rigid-ion Morse (force field) predicts that TiSiO$_4$ (space group Cmmm) has a K$_0$ of 268 GPa.
MACE-MPA-0 (machine-learned potential) gives KBiZr$_2$O$_6$ (space group Pmm2) (remark: without LO-TO splitting) a top zone-centre optical mode of 716 1/cm.
PET-OMat-S (machine-learned potential) gives GaAlAsSb (space group R3m) a frequency of the lowest Γ-point optical mode (negative values denote imaginary frequencies) of 55.50 1/cm.
GGA-PBE gives a sheet of MoTe2 (remark: doubtful) an electron effective mass of 0.59 mₑ.
GGA-PBE gives MgHg$_3$Ge$_2$Se$_8$ (space group C2) ((001)-plane biaxial strain: +0.8%) a lattice parameter a of 8.295 Å, a cell parameter along the b axis of 11.63 Å, a unit-cell edge length c of 8.205 Å, a calculated density of 5.885 g/cc, an average nearest-neighbor distance of 2.495 Å and a shortest Mg nearest-neighbour distance of 2.627 Å.
GGA-PBE predicts that LiCuMn$_2$O$_4$ (space group P$\bar{1}$) ((001)-plane biaxial strain: -1.2%) has a lattice parameter a of 3.195 Å, a cell parameter along the b axis of 5.171 Å, a unit-cell edge length c of 5.851 Å, a calculated density of 4.316 g/cc, an average nearest-neighbor distance of 1.845 Å and a shortest Cu nearest-neighbour distance of 1.820 Å.
GGA-PBEsol gives BaSnNb$_2$O$_6$ (space group P4/mmm) ((001)-plane biaxial strain: -3%) (remark: doubtful) an E$_{strain}$ of 34.17 meV atom⁻¹.
MACE-MPA-0 (machine-learned potential) predicts that hexagonal WSi2 (space group P6222) has a relative energy E$_{rel}$ vs. the MoSi$_2$-type polymorph of 71.99 meV atom⁻¹.